r2SCAN run on KBaSb (space group F-43m) (remark: doubtful) finished: hole effective mass mh* harmonically averaged over directions = 1.188 m0
r2SCAN+D3(BJ)-ATM run on Rb2MgI2Cl2 (space group I4/mmm) finished: hole effective mass mh* harmonically averaged over directions = 0.982 m0, highest zone-center phonon frequency of the computed cell = 327.2 1/cm
r2SCAN run on rock-salt BaTe (space group Fm-3m), at 1 GPa finished: hole effective mass mh* harmonically averaged over directions = 0.415 m0
TPSS run on CsRbK2I4 (space group P2/m) finished: hole effective mass mh* harmonically averaged over directions = 1.230 m0
GLLB-SC run on Mg2Cd3ZnS6 (space group C222) finished: hole effective mass mh* harmonically averaged over directions = 0.567 m0
LDA run on InGa4P5 (space group Imm2) finished: hole effective mass mh* harmonically averaged over directions = 0.188 m0
r2SCAN run on NaGaI4 (space group I-4) (remark: doubtful) finished: hole effective mass mh* harmonically averaged over directions = 1.186 m0
AM05 run on Lu2Ti2O7 (space group C2/m) finished: hole effective mass mh* harmonically averaged over directions = 1.256 m0
GAM run on CdGaPSe (space group R3m) finished: hole effective mass mh* harmonically averaged over directions = 0.183 m0, Hill shear modulus = 29.35 GPa, Young's modulus (Voigt–Reuss–Hill average) = 74.19 GPa, C11 = 93.07 GPa, C12 = 29.37 GPa
LDA run on MgSc2HfO6 (space group R-3) (remark: doubtful) finished: hole effective mass mh* harmonically averaged over directions = 2.927 m0
r2SCAN run on Ca2Zn3Se5 (space group R3m) finished: hole effective mass mh* harmonically averaged over directions = 0.498 m0
r2SCAN run on HfSn2GeO8 (space group P2/m) finished: hole effective mass mh* harmonically averaged over directions = 1.633 m0